DFT results

compound & space group & system & theory & remark & electron effective mass m* [m_0] & observed \\
\hline
CO2 & Pa-3 & at 2 GPa & HLE17 & doubtful & 6.89 & - \\
C$_6$H$_5$NO$_3$ & P2$_1$/m, #11 & pressure: 1 GPa & r²SCAN+D3(BJ)-ATM & - & 1.90 & - \\
3R-Lu$_2$CCl$_2$ & - & +2% uniaxial deformation along [1$\bar{1}$00], cell otherwise fixed & TASK & doubtful & 0.53 & - \\
In$_3$Al$_2$B$_3$P$_8$ & P222, #16 & biaxial ε$_∥$ = -1%, (010) plane & DFT (PBEsol) & - & 0.36 & - \\
CH$_6$BF$_4$N$_3$ & R3m, #160 & pressure: 6 GPa & rVV10 & - & 2.10 & - \\
C$_{20}$H$_{12}$F$_2$N$_4$O$_4$ & C2/c, #15 & biaxial ε$_∥$ = +1%, (100) plane & HSE06+D3(BJ) & doubtful & 9.07 & - \\
CsHI$_2$ & I4/mcm, #140 & - & DFT (LDA) & - & 0.69 & - \\
hexagonal SrNiO$_3$ & - & +2.4% equibiaxial strain in (11$\bar{2}$0), other strain components zero & AM05 & doubtful & 1.33 & - \\
Na$_2$MnS$_2$ & Ibam, #72 & - & HISS & not the ground state & 0.28 & - \\
Cs$_2$KZrOF$_5$ & I4mm, #107 & - & DFT (r2SCAN) & - & 4.24 & - \\
HgSnSeTe & P63mc & - & DFT (LDA) & doubtful: the gap is so narrow that the bands may be inverted & 0.30 & - \\
C14N2H6SeS & P1 & - & PBEsol+D3(BJ) & - & 0.46 & - \\
C$_8$H$_{12}$N$_4$ & P$\bar{1}$, #2 & uniaxially strained by +2.4% along [001] & vdW-DF-cx & doubtful & 5.28 & - \\
ScOI & C2/m, #12 & -3% equibiaxial strain in (100), other strain components zero & rVV10 & - & 1.55 & - \\
Ga3AlP2SbAs & P1 & at 4 GPa & DFT (PBEsol) & - & 0.14 & - \\
BaSbH & P1, #1 & +3% equibiaxial strain in (010), other strain components zero & DFT (PBEsol) & doubtful & 0.22 & - \\
KTl3I4 & Cmmm & - & DFT (PBEsol) & doubtful & 0.29 & - \\
CaS$_2$C$_2$O$_6$Cl$_6$ & R$\bar{3}$, #148 & - & rev-vdW-DF2 & - & 1.58 & - \\
La$_2$TaNbO$_8$ & C2, #5 & biaxial ε$_∥$ = +0.8%, (100) plane & DFT (r2SCAN) & - & 2.68 & - \\
AsS & C2/c & at 1.5 GPa & TASK & doubtful & 0.83 & - \\
CH$_4$P$_2$O & P$\bar{4}$2$_1$m, #113 & pressure: 3 GPa & PBEsol+D3(BJ) & - & 1.05 & - \\
Ga$_2$Si$_2$O$_7$ & C2/m, #12 & - & GLLB-SC & doubtful: the differences between the cells may be largely numerical noise or rounding & 0.43 & - \\
tetragonal pentaerythritol (C$_5$H$_{12}$O$_4$) & - & pressure: 8 GPa & HSE06+D3 & - & 0.77 & - \\
LaMnSbO$_6$ & P312, #149 & pressure: 6 GPa & DFT (PBEsol) & - & 1.14 & - \\
8H-ZnS & P63mc & +2.4% biaxial strain in the (11-20) plane & N12 & - & 0.19 & unstrained ZnS (hexagonal (C6v)): electron mass = 0.28 m_e (single crystal) \\
C3I3N3 & R-3c & at 3 GPa & rVV10 & - & 0.85 & - \\
LiLuNiSi & F$\bar{4}$3m, #216 & - & LAK & - & 0.59 & - \\
C$_3$H$_{12}$GaN & R3m, #160 & - & r²SCAN+D3(BJ) & doubtful & 2.00 & - \\
NaInHfF$_6$ & P312, #149 & biaxial ε$_∥$ = +1%, (10$\bar{1}$0) plane & AK13 & doubtful & 2.71 & - \\
CoTeI & P21/m & - & DFT (LDA) & - & 0.39 & - \\
KInP$_2$S$_7$ & C2, #5 & pressure: 2 GPa & DFT (LDA) & - & 0.91 & - \\
Hf2SnS4Se2 & P3m1 & at 1 GPa & HSE06+D3 & - & 0.47 & - \\